First-principles data

tetragonal AlCuNb(100) surface (space group I4mm), film thickness 4.3 Å; BEEF-vdW; DOS within ~0.2 eV of E_F: 0.543 states/eV per atom
tetragonal Al3Co2Mn (space group P4/mmm), neutral Mn antisite on the Co site (Mn_Co), periodic cell with 24 atoms; PBEsol; average displacement of first-nearest-neighbor atoms away from the defect site: -0.001 Å; max. displacement of host atoms: 0.021 Å
TaCu5 (space group P4/mmm); PBEsol; bulk elastic modulus: 173 GPa
MgAl2O4 (space group Cmcm), Pb substituting for Mg, 1 in 6; HSE06; cell length a: 2.823 Å; cell length b: 9.275 Å; lattice constant c: 9.516 Å; mean distance between the dopant and its 6 nearest neighbours: 2.358 Å; change in average atomic volume: 4.855 %
RuCu (space group P-6m2), (11-20) surface, 6.5 Å film; PBEsol; E_vac − E_F: 4.69 eV
Na2AcBiSe4 (space group P2/m), neutral O interstitial, 32-atom cell; r²SCAN; computed largest energy gap near the Fermi level: 1.718 eV; computed E_LUMO − E_HOMO: 1.718 eV
Sc4BiTe3 (space group I4/mmm); r²SCAN; ΔH_f: -1.18 eV/atom
K2BaCd2Te4 (space group C2/m), (010) surface, 4.6 Å film; PBEsol; mean nearest-neighbour (NN) spacing: 2.923 Å; film thickness t from the outermost nuclear positions: 5.019 Å; closest atom–atom distance: 2.661 Å